Computed values

Si2CN4 (silicon carbodiimide nitride) [Aea2], Pd_i | r2SCAN meta-GGA (remark: the spin is unsure; a lower state may be missing) | local moment on the Pd atom (charge -1, in its PAW sphere) 0.13 μB